Calculated properties

The (001) surface of Ba8AgBi5 (I-4) (ending in half a plane of Ag over 2 Ba) was studied in r2SCAN+rVV10, where its mean surface energy γ equals 0.62 J m-2, its depth of empty surface states below the conduction band minimum equals 0.20 eV and its mean direction-averaged surface stress (tensile positive) equals 0.1 N/m.

The (100) surface plane of LaIn₃ (Pm-3m, no. 221) (top layer LaIn, then 2 In and, on the other side, top layer 2 In, then LaIn) was studied in DFT (r2SCAN), where its mean surface energy γ equals 0.81 J m-2 and its mean direction-averaged surface stress (tensile positive) equals 1.4 N/m.

Within DFT (r2SCAN), the (10-10) surface plane of Y₃Mg₃RhPtCu (P-6, no. 174) (top layer YMgCu, then Mg and Rh and, on the other side, top layer Mg, then Pt) is found to have a mean surface energy γ of 1.14 J m-2 and a mean direction-averaged surface stress (tensile positive) of 0.6 N/m.

Within DFT (r2SCAN), the (103) surface of Ba3Sc2O7 (I4/mmm) (ending in O over Ba and, on the other side, ending in ScO over O) is found to have a mean surface energy γ of 0.97 J m-2 and a mean direction-averaged surface stress (tensile positive) of 0.0 N/m.

The (111) surface of Ba2Ru3O9 (I23) (ending in 3 O over Ru3O6 and, on the other side, ending in BaO3 over 3 O) was studied in DFT (r2SCAN), where its mean surface energy γ equals 1.00 J m-2 and its mean direction-averaged surface stress (tensile positive) equals 0.1 N/m.

Within DFT (r2SCAN), the (101) surface plane of TbPd₂Si₂ (I4/mmm, no. 139) (top layer Pd, then Si and, on the other side, top layer Tb, then Pd) is found to have a mean surface energy γ of 1.67 J m-2 and a mean direction-averaged surface stress (tensile positive) of 0.8 N/m.

The (100) surface plane of Mg₃NiO₄ (Pm-3m, no. 221) (top layer MgNiO₂, then Mg₂O₂ and, on the other side, top layer Mg₂O₂, then MgNiO₂) was studied in r2SCAN+U, where its mean surface energy γ equals 1.12 J m-2, its ESS − EV (filled surface states) equals 0.26 eV, its depth of empty surface states below the conduction band minimum equals 0.42 eV and its mean direction-averaged surface stress (tensile positive) equals 3.3 N/m.

The (110) surface plane of NpB₄ (neptunium tetraboride) (P4/mbm, no. 127) (top layer B, then 2 B and, on the other side, top layer Np₂B₂, then B) was studied in DFT (r2SCAN), where its mean surface energy γ equals 2.60 J m-2 and its mean direction-averaged surface stress (tensile positive) equals 0.6 N/m.

Within DFT (r2SCAN), the (21-31) surface plane of Y₆ZrO₁₂ (R-3, no. 148) (top layer 2 O (out of 3 O), then O, 2 O, Y, Y, Y₂Zr, Y, Y, 2 O, O, 3 O and 3 O and, on the other side, top layer O (out of 3 O), then 3 O and O) is found to have a mean surface energy γ of 0.84 J m-2, an ESS − EV (filled surface states) of 0.37 eV and a mean direction-averaged surface stress (tensile positive) of 1.0 N/m.

Within DFT (r2SCAN), the (131) surface plane of MgZr₃PdPt₂In₂ (Amm2, no. 38) (top layer PdIn, then Zr and, on the other side, top layer 2 Pt, then 2 Zr) is found to have a mean surface energy γ of 1.45 J m-2 and a mean direction-averaged surface stress (tensile positive) of 1.5 N/m.

The (001) surface of Ti5Te (Cmmm) (ending in 3 Ti over Ti2Te and, on the other side, ending in Ti2Te over 3 Ti) was studied in DFT (r2SCAN), where its mean surface energy γ equals 1.48 J m-2 and its mean direction-averaged surface stress (tensile positive) equals 1.6 N/m.

Within DFT (r2SCAN), the (111) surface plane of Heusler Ru₂CrGe (top layer a half layer of Ru, then Ge and, on the other side, top layer a half layer of Ru, then Cr) is found to have a mean surface energy γ of 2.86 J m-2 and a mean direction-averaged surface stress (tensile positive) of 1.4 N/m.